| formula | system | functional | remark | result |
|---|---|---|---|---|
| H_i near HfO2/In-terminated InAs(001) | 2.1 Å into the InAs from interface 1, the upper cation-terminated (001) face of InAs against HfO2, bonded to 1 As at charge +1, bonded to 1 In at charge -1 | HSE06 | one site in one model | net spin moment (charge state -1) 0.00 μB; length of the H atom's shortest bond, to In (charge state -1) 1.825 Å; intrinsic atomic orbital (IAO) charge of the H atom (charge state -1) -0.20 e |
| silicon vacancy near the interface of SiO2 with the two polar faces of 4H-SiC in model 4 | in 4H-SiC, 6.4 Å from C-face SiO2/4H-SiC(000-1) interface 2, site coordinated by 4 C | HSE06 | one site in one model; the defect moves or rebonds away from this site | net spin moment (charge state +2) 0.00 μB; shortest distance across the vacancy, C-C (charge state +2) 1.52 Å |